Calculated properties

According to DFT (r2SCAN), Ho₂Ir (010) (space group Pnma, No. 62) has an E_vac − E_F of 3.0 eV.
At the DFT-PBEsol level, Mg₂Rh₃Sb (112̄0) (space group R3̄m, No. 166) shows an E_vac − E_F of 4.4 eV.
According to DFT (r2SCAN), Fe₆Ge₄Tb (022̄1) (space group R3̄m, No. 166) has an E_vac − E_F of 4.1 eV.
At the r2SCAN+D4 level, Ti₂CH₂ (0001) (space group P3̄m1, No. 164) shows an E_vac − E_F of 4.1 eV.
According to DFT (r2SCAN), AsCuSeTe (001) (space group P2₁/m, No. 11) has an E_vac − E_F of 4.4 eV.
At the DFT (r2SCAN) level, the (116) surface of PdCu3 (space group I4/mmm) shows an E_vac − E_F of 4.7 eV.
At the DFT (r2SCAN) level, the (102) surface of SrIr2As2 (space group P4/nmm) shows an E_vac − E_F of 4.0 eV.
According to r2SCAN+rVV10, GaPt₃Zn₂ (102) (space group P4/mmm, No. 123) has an E_vac − E_F of 4.7 eV.
At the DFT (r2SCAN) level, MoV₂ (102) (space group I4/mmm, No. 139) shows an E_vac − E_F of 4.4 eV.
According to DFT (r2SCAN), Mo₂SiTc (001) (space group P4₂/mmc, No. 131) has an E_vac − E_F of 4.5 eV.
According to DFT (r2SCAN), AlB₄Y (001) (space group Cmmm, No. 65) has an E_vac − E_F of 3.1 eV.
At the DFT (r2SCAN) level, Ag₂BaSn₂ (103) (space group I4/mmm, No. 139) shows an E_vac − E_F of 3.6 eV.
At the r2SCAN+rVV10 level, ordered Sr₀.₅Ca₀.₅In₂SbAs (110) (space group P2₁/m, No. 11) shows an E_vac − E_F of 3.6 eV.
At the DFT (r2SCAN) level, PPtSi (100) (space group P2₁/c, No. 14) shows an E_vac − E_F of 5.3 eV.
According to DFT-PBEsol, Au₃Hg (110) (space group Pm3̄m, No. 221) has an E_vac − E_F of 4.8 eV.
At the DFT (r2SCAN) level, Co₂₄Fe₅ (110) (space group I4̄3m, No. 217) shows an E_vac − E_F of 4.6 eV.